crystal; space group; system; theory; remark; volumetric strain based on volume per atom [%]
L10 manganese aluminum; -; Cd_Al defect, on 1 of 16 sublattice sites; r2SCAN; doubtful: the k-mesh, or the interpolation on it, may be too coarse; 3.444
Li8IrO6; R-3; Pb substituting for Li (4-fold site), 6.25% Pb; r2SCAN; doubtful: the cells may differ in a second way, such as a distortion that only some of them made, so their differences needn't come from the stated change; 23.59
Cr3PdN; R-3m, #166; Ni_Pd defect, on 1 of 7 sublattice sites; PBEsol; doubtful; -0.678
MnCoNi2; P4/mmm, #123; Fe_Co defect, with 25% iron; PBEsol; doubtful; 0.726
MgV2O4; I4_1/amd, #141; Cr_V defect, on 1 of 8 sublattice sites; r2SCAN; doubtful: the reference from which the result counts may be unsound; 0.441
rhombohedral graphite (carbon); R-3m, #166; P_C defect, on 1 of 50 sublattice sites; r²SCAN+rVV10; doubtful: the k-mesh, or the interpolation on it, may be too coarse; 4.596
Fe7Co5Ni2; P4/mmm, #123; Pt_Fe defect (site 4 of 4), with 14.3% platinum; r2SCAN; -; 1.639
Hf2Zr2Ti3N7; R3m, #160; Pb_Ti defect (site 3 of 3), with 16.7% lead; r2SCAN; -; 7.682
CdSn3Zn2O6; Pm, #6; S_O defect (site 3 of 6), on 1 of 12 sublattice sites; r²SCAN+D3(BJ); -; 5.740
Zn2SSe; P1, #1; Cd_Zn defect (site 3 of 8), on 1 of 16 sublattice sites; r2SCAN; doubtful: two programs disagree under PBEsol; 1.629
copper(I) hexafluoroantimonate; Fm-3m, #225; Bi_Sb defect, on 1 of 4 sublattice sites; r2SCAN; doubtful: the cells may differ in a second way, such as a distortion that only some of them made, so their differences needn't come from the stated change; -12.25
Ca6TaO8; Fm-3m, #225; Sb_Ca defect, with 8.33% antimony; r2SCAN; -; 4.782
Mg2In9Bi; P4/mmm; Cd substituting for Mg, 1 in 4; r2SCAN; -; 0.721
Ag2BiAlS4; Pmn21; Pt substituting for Ag, 1 in 8; r2SCAN; -; -2.840
InAl5; P4/mmm, #123; Si_Al defect (site 1 of 3), on 1 of 20 sublattice sites; r2SCAN; -; -0.741
α-uranium oxytetrafluoride; -; S_F defect (site 3 of 3), on 1 of 24 sublattice sites; PBEsol; -; 3.327
Bi6MoO12; R-3, #148; P_O defect (next to 2 Bi), on 1 of 24 sublattice sites; HSE06; doubtful: the cells may differ in a second way, such as a distortion that only some of them made, so their differences needn't come from the stated change; 7.306
Cu2HgSnTe4; I-42m; Mo substituting for Sn, 1 in 4; r2SCAN; doubtful: the k-mesh, or the interpolation on it, may be too coarse; -1.673
epsilon-iron monosilicide; P2_13, #198; Na_Fe defect, on 1 of 16 sublattice sites; r2SCAN; doubtful: the cells may be in different spin or electronic states, so their differences needn't come from the stated change; 4.703
Ca2Pt4ZnSn3; C222, #21; Al_Sn defect (4-fold site), on 1 of 9 sublattice sites; PBEsol; doubtful: the cells may differ in a second way, such as a distortion that only some of them made, so their differences needn't come from the stated change; -1.942
Ca2Cu3ZnGa4; P-4m2, #115; Al_Ga defect (site 3 of 3), on 1 of 16 sublattice sites; r2SCAN; -; 0.232
HfV2MoO6; R3; Ta substituting for V (site 1 of 2), 1 in 8; r2SCAN; doubtful; 5.615
In3SnBi; C2/m, #12; Cd_In defect (next to 3 Bi, 6 In and 3 Sn), on 1 of 18 sublattice sites; PBEsol; -; -0.614
ZnN6; P1, #1; Ge_Zn defect, on 1 of 4 sublattice sites; r2SCAN; -; 7.298